First-principles data

r2SCAN meta-GGA gives a (11-20)-oriented surface of W35C37 (P-6m2) a γ_surf of 3.73 J m⁻².
r2SCAN meta-GGA predicts that a (110)-oriented surface of ordered In0.8Al0.2As (I-4) has a γ_surf of 0.78 J m⁻².
r2SCAN meta-GGA gives a (0001)-oriented surface of lutetium(III) telluride (Lu2Te3) (R-3m) a γ_surf of 0.03 J m⁻².
r2SCAN+rVV10 gives the (101) surface of TlInSe2 (I-42d) (remark: perhaps lowered by a distortion) a γ_surf of 0.48 J m⁻².
r2SCAN meta-GGA predicts that a (30-2)-oriented surface of HgZn2Si3As6 (C2) has a γ_surf of 0.70 J m⁻².
r2SCAN+rVV10 gives a (102)-oriented surface of chalcopyrite cadmium silicon phosphide a γ_surf of 0.97 J m⁻².
r2SCAN+rVV10 gives a (10-11)-oriented surface of ordered Ge0.2Si0.8C (P6_3mc) (remark: may be polar) a γ_surf of 3.09 J m⁻².
r2SCAN meta-GGA gives the (100) surface of B19 WIr (Pmma) a γ_surf of 2.84 J m⁻².
r2SCAN+rVV10 gives the (01-1) surface of NdAgCl4 (P-1) a γ_surf of 0.29 J m⁻².
GGA-PBEsol gives a (111)-oriented surface of Mg2MnTiN4 (P2/m) a γ_surf of 1.21 J m⁻².
r2SCAN+rVV10 gives the (10-2) surface of Bi2MnS4 (C2/m) a γ_surf of 0.55 J m⁻².
r2SCAN+rVV10 gives a (10-1)-oriented surface of Cs8Pb7HgBr24 (P-1) a γ_surf of 0.22 J m⁻².